Computed values

1. SiO2 [Pna21], (010) surface, 14.3 Å film: DFT-PBE E_vac − E_VBM 8.1 eV; vs experiment: SiO2 (amorphous): ionisation energy = 9.4 eV
2. bismuth vanadate [P4/nbm], (100) surface, film thickness 11.2 Å: DFT-PBE E_vac − E_VBM 7.2 eV